Calculations on CH3C(CH)NH2 adsorbed on Al/Cu-terminated θ-CuAl2(101) with r2SCAN+rVV10//rev-vdW-DF2 (remark: the same calculation in rev-vdW-DF2 missed its lab check) yield a formation energy (against CH4(g), NH3(g) and H2(g)) of 2.68 eV. With r2SCAN+rVV10//rev-vdW-DF2, we obtain for adsorbed OH on Rh(211) bearing 1.7 preadsorbed 1,1,1,5,5,5-hexafluoroacetylacetonate (hfac) groups per nm² (1.78 nm² cell, hfac: hexafluoroacetylacetonate) (remark: the same calculation in rev-vdW-DF2 missed its lab check on clean surfaces; the layer has a lower arrangement that the search missed; the search may have missed a lower arrangement of the layer; the slab's lower magnetic state isn't used) a formation energy (against H2O(g) and H2(g)) of -0.70 eV.